Calculated properties

Compound  Method  Hirshfeld charge on the Mo in the first product [e]  Si-F distance (new bond in the second product) [Å]  Si-F Mayer bond order (new bond in the second product)  Hirshfeld charge on the Si in the second product [e]
MoO₂F + SiCl₃F abstraction channel of the gas-phase MoO₂F₂ + SiCl₃ reaction  ωB97X-D3(BJ)  0.95  1.58  1.18  0.42